DFT results

The V_N defect in wurtzite gallium(III) nitride (#186) (charge +2, spin 1/2, about C3v symmetry, nucleus: Ga with 4 N at 1.94 to 1.95 Å, 3.25 Å from the atom with the most spin) was studied in PBEsol on HSE06 geometries (remark: this charge is never the stable one; rough, as it's sensitive to the k-mesh; the isotropic part lacks core polarization), where its A_iso(⁶⁹Ga) equals 22.8 MHz and its Ga-69 dipolar hyperfine constant A_dip (A∥ = A_iso + 2A_dip) equals 1.07 MHz. Within PBEsol on HSE06 geometries, the (N_O + V_O) complex in beta-gallium(III) oxide (charge 0, spin 1/2, on the O site with 3 Ga at a mean 1.91 Å and the O site with 4 Ga at a mean 2.01 Å, about Cs symmetry, nucleus: Ga with 3 O at 1.85 to 1.88 Å, with the most spin) (remark: this charge is never the stable one; the isotropic part lacks core polarization) is found to have an A_iso(⁶⁹Ga) of 2185 MHz and a Ga-69 dipolar hyperfine constant A_dip (A∥ = A_iso + 2A_dip) of 63.3 MHz. Within DD-PBE0 on HSE06 geometries, a vacancy of Ga in zinc-blende GaP (F-43m) (charge -2, spin 1/2, about C3v symmetry, nucleus: Ga with 4 P at 2.36 to 2.37 Å, 5.93 Å from the atom with the most spin, mean of 3 alike) (remark: the isotropic part lacks core polarization) is found to have an A_iso(⁶⁹Ga) of 7.18 MHz and a Ga-69 dipolar hyperfine constant A_dip (A∥ = A_iso + 2A_dip) of 2.34 MHz. A vacancy of As in zinc-blende GaAs (F-43m) (charge +2, spin 1/2, about C3v symmetry, nucleus: Ga with 4 As at 2.45 to 2.49 Å, 3.84 Å from the atom with the most spin, mean of 6 alike) was studied in HSE06 (remark: this charge is never the stable one; the isotropic part lacks core polarization), where its A_iso(⁶⁹Ga) equals 32.0 MHz and its Ga-69 dipolar hyperfine constant A_dip (A∥ = A_iso + 2A_dip) equals 1.54 MHz. Within DD-PBE0 on HSE06 geometries, Re on Ga's site in InGaZnO4 (P2/m) (Ga and Zn ordered in rows, charge +3, spin 1/2, about Cs symmetry, nucleus: Ga with 4 O at 1.84 to 1.93 Å, 3.29 Å from the atom with the most spin) (remark: the isotropic part lacks core polarization) is found to have an A_iso(⁶⁹Ga) of 63.6 MHz and a Ga-69 dipolar hyperfine constant A_dip (A∥ = A_iso + 2A_dip) of 3.48 MHz.